Calculated properties

formula	system	theory	remark	forward activation barrier from the adsorbed reactant [eV]	E_a,app (from the gas-phase reactant) [eV]
reaction Rh(cod)(Cp)* → Rh(cyclo[CCH2CH2CHCHCH2CH2CH])(Cp)* + H* on Rh(211) precovered with 7.9 NH per nm²	1.78 nm² cell, cod: 1,5-cyclooctadiene	rev-vdW-DF2	this method missed its lab check on clean surfaces' barriers	1.36	0.34